Simulation summary

potassium formate (space group No. 63)
functional: r²SCAN
C11: 49.6 GPa
C12: 22.2 GPa
C13: 15.5 GPa
C22: 38.7 GPa
C23: 8.3 GPa
C33: 36.5 GPa

CaAg5Al2 (space group Immm)
functional: r²SCAN
minimum Ag–Al interatomic distance: 2.57 Å
minimum Ca–Al interatomic distance: 3.25 Å

6H-perovskite Ru2ZnBa3O9
functional: r²SCAN
C11: 203 GPa
C12: 87.4 GPa
C13: 71.4 GPa
C33: 222 GPa
C44: 40.5 GPa

NpAuCsTe3 (space group No. 63)
functional: r2SCAN+rVV10
Np 5f-band center vs. VBM (occupied states): -0.97 eV
number of 5s electrons per tellurium atom in filled states: 1.7
Te 5s-band center vs. VBM (occupied states): -10.68 eV
number of 5p electrons per tellurium atom in filled states: 4.5
Te 5p-band center vs. VBM (occupied states): -2.04 eV

Y2TiNbSi2 (space group P-4m2)
functional: r²SCAN
worst-axis resistivity scaling figure of merit ρ0 × λ: 844 ×10⁻¹⁶ Ω m²

InYPo2 (space group No. 166)
functional: r2SCAN+rVV10
absorption cross section per particle volume (C_abs/V) for a small sphere immersed in water, 400 to 700 nm: 5.3 μm²/μm³
absorption cross section per particle volume (C_abs/V) for a small sphere immersed in water, 700 to 1350 nm: 0.22 μm²/μm³

Cu6OF11 (space group No. 1)
functional: r²SCAN
energy separation to the next valence band of the same spin: 0.04 eV

BaNb4O6 (space group P4/mmm)
functional: r²SCAN
remark: metallic, and in good metals electrons carry most of the heat
carrier thermal conductivity at 300 K according to the Wiedemann–Franz law: 29 W m-1 K-1
B/G: 1.68
vl: 7.23 km s⁻¹
transverse wave speed cT: 4.17 km s⁻¹
vm: 4.63 km s⁻¹
θD: 584 K
theoretical minimum κL: 1.6 W m-1 K-1

Ca5Ge2As2 (space group No. 64)
functional: r2SCAN+rVV10
number of 4s electrons per germanium atom in filled states: 1.6
Ge 4s-band center vs. VBM (occupied states): -8.04 eV
number of 4p electrons per germanium atom in filled states: 3.6
Ge 4p-band center vs. VBM (occupied states): -1.87 eV
number of 4s electrons per arsenic atom in filled states: 1.8
As 4s-band center vs. VBM (occupied states): -9.75 eV

Tb3CoGaS7 (space group P63)
functional: r²SCAN
remark: 4f levels left out
computed band-gap energy: 0.67 eV

Nb6WMo5 (space group Immm)
functional: r²SCAN
Bader volume averaged over Nb sites: 14.9 Å^3
Bader volume averaged over W sites: 19.9 Å^3
Bader volume averaged over Mo sites: 18.2 Å^3

Bi2SnRh3 (space group No. 63)
functional: r²SCAN
absorption cross section per particle volume (C_abs/V) for a small sphere immersed in water, 400 to 700 nm: 19 μm²/μm³
absorption cross section per particle volume (C_abs/V) for a small sphere immersed in water, 700 to 1350 nm: 5.5 μm²/μm³

AuLaTeS (space group No. 57)
functional: r2SCAN+rVV10
hole effective mass along a: 0.39 mₑ
hole eff. mass (b direction): 0.92 mₑ
hole mass parallel to the c-axis: 2.8 mₑ

Ag2RbIBr2 (space group No. 11)
functional: r2SCAN+rVV10
bulk modulus B: 14 GPa

CsPHSe3 (space group No. 12)
functional: r2SCAN+rVV10
number of 5p electrons per cesium atom in filled states: 6.0
Cs 5p-band center vs. VBM (occupied states): -7.74 eV
number of 3p electrons per phosphorus atom in filled states: 3.0
number of 1s electrons per hydrogen atom in filled states: 0.7
H 1s-band center vs. VBM (occupied states): -5.37 eV
number of 4p electrons per selenium atom in filled states: 4.5

LaSc2Ag (space group P4/mmm)
functional: r²SCAN
λ at the reflectance dip: 650 nm
reflectance at the dip: 55 %

Bi2MgTe4 (space group R-3m)
functional: r2SCAN+rVV10
bulk modulus B: 31 GPa

ZrTa2 (space group Fd-3m)
functional: r²SCAN
formation energy per atom: 0.09 eV per atom

Mg2CuRb3Br9 (space group No. 12)
functional: HSE06
computed minimum direct band gap: 1.24 eV

GaRuCoFe (space group No. 216)
functional: r²SCAN
magnetic moment per atom: 1.20 μB per atom

Al3Co14Pr2 (space group No. 166)
functional: r²SCAN
ħω_p: 2.85 eV
√⟨v_F²⟩: 2.07 ×10⁵ m/s
ρ0λ product: 17.7 ×10⁻¹⁶ Ω m²
minimum plasma frequency: 2.60 eV
maximum plasma energy ħω_p: 3.30 eV
product of resistivity and electron mean free path along the most favourable axis: 14.2 ×10⁻¹⁶ Ω m²

Ag5TmBa2S6 (space group No. 12)
functional: r²SCAN
density of states effective mass for electrons: 0.58 mₑ
electron effective density of states (Nc) at 300 K: 1.1e+19 cm^-3
energy separation between the two lowest conduction bands: 0.61 eV
hole effective mass: 1.1 mₑ
hole DOS effective mass: 1.1 mₑ
Nv at 300 K: 3e+19 cm^-3

Bi2GeS4 (space group No. 166)
functional: r2SCAN with spin–orbit coupling
r²SCAN bandgap including SOC: 0.50 eV

LaCrC2 (space group Amm2)
functional: r²SCAN
log-log slope of magnetic moment versus volume: 1.22
K: 125 GPa

Hf3Ti3Sn (space group P63/m)
functional: r²SCAN
DOS at EF: 0.79 per eV per atom

In2Ni6N (space group No. 123)
functional: r²SCAN
N NQCC (absolute value): 0.701 MHz
highest-frequency N NQR line: 0.526 MHz

Pt3NbLa2Ge4 (space group No. 115)
functional: r²SCAN
worst-axis resistivity scaling figure of merit ρ0 × λ: 228 ×10⁻¹⁶ Ω m²

PdCo2S4 (space group No. 227)
functional: r²SCAN
minimum Co–S interatomic distance: 2.25 Å
minimum Pd–S interatomic distance: 2.32 Å

ordered TlBr0.25Cl0.75 (space group No. 47)
functional: HSE06
computed minimum direct band gap: 2.47 eV
computed band gap with SOC: 1.92 eV
computed minimum vertical band gap in the presence of SOC: 2.09 eV

Rb2NbF6 (space group P-3m1)
functional: r²SCAN
magnetic ordering temperature in the mean-field approximation: 7.3 K
Curie–Weiss temperature: -7.1 K
magnon bandwidth W: 3.8 meV
maximum spin wave speed c_max: 2.6 km s⁻¹
spin-wave velocity along the slowest direction: 0.26 km s⁻¹

CuRh4Mg5 (space group No. 123)
functional: r²SCAN
shear modulus μ: 60.5 GPa
E: 154 GPa
Poisson's ratio: 0.28
D_calc: 6.69 g/cm³
K: 115 GPa
A^U: 0.36

Sr2MgZn2 (space group P4/mbm)
functional: r²SCAN
L* value: 80
a* value: 14
color parameter b*: 2
C*: 14